According to GGA-PBEsol, thallium indium disulfide-II (11-20) [R-3m] (film 5.8 angstroms in thickness) has a surface energy of 0.48 J/m². According to PET-OMAD-S (machine-learned potential), B27 titanium monosilicide (100) (film 13.1 angstroms in thickness) has a surface energy of 2.49 J/m². At the rSCAN level, the (0001) surface of NbCo3 [P63/mmc] (6.2 Å film) (remark: doubtful: it includes the strain energy of another functional's geometry) shows a surface energy of 2.93 J/m². At the PET-OMat-S (machine-learned potential) level, the (110) surface of L10 NiFe [P4/mmm] (3.5 Å film) shows a surface energy of 2.45 J/m². At the r²SCAN level, the (010) surface of ZrTiSi2 [P21/m] (7.4 Å film) (remark: doubtful: it includes the strain energy of another functional's geometry) shows a surface energy of 1.90 J/m². At the WC level, the (001) facet of iridium oxide (IrO₂) [P4₂/mnm] (film 6.3 angstroms in thickness) (remark: doubtful: it includes the strain energy of another functional's geometry) shows a surface energy of 2.58 J/m². According to EAM (force field), intermetallic WMo₂ (001) [Fmmm] (film 19.9 angstroms in thickness) has a surface energy of 2.06 J/m². At the GGA-PBEsol level, the (11-20) surface of Cu2SnBi [P-6m2] (4.2 Å film) shows a surface energy of 0.72 J/m². According to SevenNet-0 (machine-learned potential), monoclinic AlGaO₃ (100) [C2/m] (film 11.7 angstroms in thickness) has a surface energy of 0.60 J/m². At the GGA-PBEsol level, the (11-20) surface of CuPt-ordered InGaP2 [R3m] (8.0 Å film) shows a surface energy of 0.69 J/m². At the GGA-PBE level, the (010) facet of WVO₄ (tungsten vanadium oxide) [Cmmm] (film 13.5 angstroms in thickness) (remark: doubtful: it includes the strain energy of another functional's geometry) shows a surface energy of 0.73 J/m². At the GGA-PBEsol level, the (100) facet of RbCuTe (rubidium copper telluride) [P4/nmm] (film 4.7 angstroms in thickness) (remark: doubtful: it includes the strain energy of another functional's geometry) shows a surface energy of 0.21 J/m².